According to rev-vdW-DF2, atomic H on acac-precovered Rh(111) (1.3 acac/nm²) (1.57 nm² cell, acac: acetylacetonate) has a d_min(H–Rh), adsorbate H to surface Rh of 1.85 Å.